Computed values

When B_i^0 in cubic SiP2 (24-atom cell, P-rich) is calculated with PET-OMAD-S (machine-learned potential), the E_form is 1.22 eV.
When Te_i^0 in BiSb3Se3Te3 (space group Cm) (30-atom cell, from the pure elements) is calculated with revPBE+D3, the E_form is 1.94 eV.
When a neutral F interstitial in In2AlN3 (space group P3m1) (36-atom cell, from the pure elements) is calculated with SevenNet-l3i5+D3(BJ) (machine-learned potential), the E_form is -2.21 eV.
When v_Se^0 (site 2 of 2) in a sheet of Hf3S4Se2 (27-atom cell, from the pure elements) is calculated with PBEsol (remark: doubtful: it includes the strain energy of another functional's geometry), the E_form is 3.34 eV.
We ran r2SCAN on a neutral Ge vacancy in Ge3N4 (space group I-43d) (28-atom cell, N-rich) (remark: doubtful: it includes the strain energy of another functional's geometry) and found that its E_form is 7.72 eV.
We ran PBEsol on Ge_i^0 in PbGeSi14 (space group P-42m) (32-atom cell, from the pure elements) and found that its E_form is 2.17 eV.
When Ge_Si^0 (site 1 of 13) in GeSi13 (space group Cm) (42-atom cell, Si-rich) is calculated with PET-MAD-S 1.6 (machine-learned potential), the E_form is -0.01 eV.
We ran r2SCAN on v_O^0 (site 2 of 3) in orthorhombic tridymite (SiO2) (space group C222_1) (36-atom cell, Si-rich) (remark: doubtful: it includes the strain energy of another functional's geometry) and found that its E_form is 0.79 eV.
We ran MACE-MPA-0 (machine-learned potential) on v_O^0 (next to 3 Al and 1 Ga) in monoclinic GaAlO3 (space group C2/m) (30-atom cell, from the pure elements) and found that its E_form is 5.90 eV.
When W_i^0 in 2H-WSSe (space group P6_3mc) (24-atom cell, from the pure elements) is calculated with rev-vdW-DF2 (remark: doubtful: the cells may differ in a second way, such as a distortion that only some of them made, so their differences needn't come from the stated change), the E_form is 4.21 eV.
When As_Nb^0 (next to 2 As and 4 P) in Nb2AsP (space group Imm2) (36-atom cell, from the pure elements) is calculated with PET-OMat-S (machine-learned potential), the E_form is 3.11 eV.
When Rb_Cs^0 in Cs2RbI3 (space group I4/mmm) (30-atom cell, from the pure elements) is calculated with PBE (remark: doubtful: it includes the strain energy of another functional's geometry), the E_form is 0.04 eV.
We ran r2SCAN on a neutral O vacancy (site 1 of 5) in MgZn4O5 (space group R3m) (30-atom cell, from the pure elements) and found that its E_form is 4.71 eV.
When Si_Ge^0 (site 1 of 2) in SiGe5N8 (space group I-4) (28-atom cell, from the pure elements) is calculated with PBE+D3 (remark: doubtful: it includes the strain energy of another functional's geometry), the E_form is -2.63 eV.
When As_In^0 (site 1 of 2) in In2GaAlAs4 (space group R3m) (32-atom cell, from the pure elements) is calculated with PBEsol (remark: doubtful), the E_form is 1.54 eV.
When a neutral Al vacancy (site 3 of 4) in Ga3Al5Sb8 (space group Cm) (32-atom cell, from the pure elements) is calculated with PBE (remark: doubtful), the E_form is 2.19 eV.
When a neutral O interstitial in hcp Ru (space group P63/mmc) (36-atom cell, from the pure elements) is calculated with SevenNet-l3i5 (machine-learned potential), the E_form is 3.43 eV.
When Ge_Si^0 (next to 1 Ge and 3 Sn) in Sn2Ge3Si3 (space group Pm) (32-atom cell, from the pure elements) is calculated with PBE, the E_form is -0.10 eV.
When a neutral Zr vacancy (site 1 of 2) in Hf3Zr2S3Se7 (space group P3m1) (45-atom cell, from the pure elements) is calculated with LDA (remark: doubtful: it includes the strain energy of another functional's geometry), the E_form is 7.62 eV.
When v_Mo^0 in PtMoSe3Te (space group P3m1) (24-atom cell, from the pure elements) is calculated with SevenNet-0 (machine-learned potential) (remark: doubtful: it includes the strain energy of another functional's geometry), the E_form is 2.37 eV.
We ran SevenNet-0 (machine-learned potential) on v_O^0 in sinoite (Si2N2O) (30-atom cell, from the pure elements) and found that its E_form is 6.66 eV.
We ran PBE on v_Cl^0 in hexagonal perovskite RbNiCl3 (30-atom cell, from the pure elements) and found that its E_form is 1.75 eV.
We ran r2SCAN on a neutral Si vacancy (next to 6 Co, 1 Cr and 6 Si) in CrCo3Si4 (space group R3) (32-atom cell, from the pure elements) (remark: doubtful: it includes the strain energy of another functional's geometry) and found that its E_form is 1.97 eV.
We ran r²SCAN+rVV10 on a neutral Sb-on-As antisite in InGa3As2Sb2 (space group Amm2) (32-atom cell, from the pure elements) (remark: doubtful: it includes the strain energy of another functional's geometry) and found that its E_form is 0.15 eV.
When v_B^0 in W2B (space group I4/mcm) (24-atom cell, W-rich) is calculated with MACE-MPA-0 (machine-learned potential), the E_form is 1.05 eV.
When v_Ru^0 in RuCuAl4 (space group R-3m) (24-atom cell, from the pure elements) is calculated with PET-OMAD-S (machine-learned potential), the E_form is 1.30 eV.
When v_Sn^0 in α-SnO (32-atom cell, O-rich) is calculated with MACE-MPA-0 (machine-learned potential) (remark: doubtful: it includes the strain energy of another functional's geometry), the E_form is -1.24 eV.
When I_Nb^0 (6-fold site) in Nb3C2I (space group P-3m1) (24-atom cell, from the pure elements) is calculated with PET-OMat-S (machine-learned potential), the E_form is 10.16 eV.
When v_Ni^0 in FeCoNi (space group I4mm) (27-atom cell, from the pure elements) is calculated with PBE, the E_form is 1.90 eV.
We ran PET-OMat-S (machine-learned potential) on N_C^0 in Ti2HfCN2 (space group P3m1) (24-atom cell, from the pure elements) and found that its E_form is -1.72 eV.
We ran MACE-MPA-0 (machine-learned potential) on a neutral S vacancy (site 1 of 6) in ZrMoS3Te (space group P3m1) (36-atom cell, from the pure elements) (remark: doubtful: it includes the strain energy of another functional's geometry) and found that its E_form is 2.92 eV.
We ran PBEsol on a neutral B interstitial in hcp Pd (space group P63/mmc) (36-atom cell, from the pure elements) and found that its E_form is -1.08 eV.